DFT results

trigonal WMoN₂ (tungsten molybdenum nitride) [P3̄m1], tungsten-site hafnium (Hf_W), 1 out of 9 by DFT (PBEsol) -> unit-cell parameter a 2.840 Å, lattice parameter c 5.698 Å, average bond length at the dopant site (6 nearest neighbors) 2.190 Å, ΔV/V (per-atom volumes) 0.923 %
monoclinic LaYTa₂O₈ (lanthanum yttrium tantalum oxide) [C2] by DFT (PBE) (remark: doubtful: it includes the strain energy of another functional's geometry) -> E_f -3.22 eV per atom